First-principles data

Formula & Symmetry & Theory & Result \\
\hline
BiSe2Br4 & No. 2 & r²SCAN+rVV10 & n(Bi 6s) per atom summed over filled states 2.0; Bi 6s-band center vs. VBM (occupied states) -9.51 eV; n(Bi 6p) per atom summed over filled states 2.0; n(Se 4p) per atom summed over filled states 3.8; n(Br 4p) per atom summed over filled states 5.4; Br 4p-band center vs. VBM (occupied states) -1.64 eV \\
BiAl2SbO8 & No. 65 & r2SCAN meta-GGA & n(Sb 5s) per atom summed over filled states 0.7; Sb 5s-band center vs. VBM (occupied states) -8.66 eV; n(Sb 5p) per atom summed over filled states 1.1; Sb 5p-band center vs. VBM (occupied states) -5.25 eV; n(O 2p) per atom summed over filled states 5.1; O 2p-band center vs. VBM (occupied states) -2.94 eV \\
RuPtGa2 & No. 123 & r2SCAN meta-GGA & n(Ru 4d) per atom summed over filled states 7.5; occupied Ru 4d band center relative to the Fermi level -2.46 eV; n(Pt 5d) per atom summed over filled states 9.0; occupied Pt 5d band center relative to the Fermi level -3.99 eV; n(Ga 4s) per atom summed over filled states 1.0; occupied Ga 4s band center relative to the Fermi level -8.10 eV \\
K3In2Bi2 & No. 71 & r²SCAN+rVV10 & n(K 3p) per atom summed over filled states 6.0; occupied K 3p band center relative to the Fermi level -15.23 eV; n(In 5s) per atom summed over filled states 1.2; occupied In 5s band center relative to the Fermi level -5.78 eV; n(In 5p) per atom summed over filled states 2.1; n(Bi 6s) per atom summed over filled states 1.7 \\
Mo2Ni8Pd & No. 12 & r2SCAN meta-GGA & n(Mo 4d) per atom summed over filled states 5.4; occupied Mo 4d band center relative to the Fermi level -3.19 eV; n(Ni 3d) per atom summed over filled states 8.8; occupied Ni 3d band center relative to the Fermi level -2.09 eV; n(Pd 4d) per atom summed over filled states 9.3; occupied Pd 4d band center relative to the Fermi level -3.51 eV \\
RbNp(SO4)2 & No. 14 & r²SCAN+U & n(S 3p) per atom summed over filled states 1.2; S 3p-band center vs. VBM (occupied states) -8.31 eV; n(O 2p) per atom summed over filled states 4.8; O 2p-band center vs. VBM (occupied states) -5.04 eV \\
YRhZn & No. 189 & r2SCAN meta-GGA & n(Y 4d) per atom summed over filled states 2.2; occupied Y 4d band center relative to the Fermi level -2.54 eV; n(Rh 4d) per atom summed over filled states 8.6; occupied Rh 4d band center relative to the Fermi level -2.40 eV; n(Zn 3d) per atom summed over filled states 10; occupied Zn 3d band center relative to the Fermi level -7.26 eV \\
Mg8Sn3Ge & No. 221 & r2SCAN meta-GGA & n(Ge 4p) per atom summed over filled states 4.6; Ge 4p-band center vs. VBM (occupied states) -2.52 eV \\